Within DFT-r2SCAN, Co6Ga2Se6S3 (space group F222) is found to have an energy of formation of -0.5 eV/atom. Ge2As2Te (space group Cmc21) was studied in DFT-HSE06, where its computed band gap equals 0.6 eV. bromine chloride (BrCl) (space group Cmcm) was studied in DFT-HSE06, where its computed band gap equals 3.0 eV. Within r2SCAN+U, Sr4Mn3O9 (space group Cm) is found to have a largest atomic moment of 4.11 μB, a magnetisation of 0.00 T and a lead of parallel spins over the best other order of -84 meV per magnetic atom.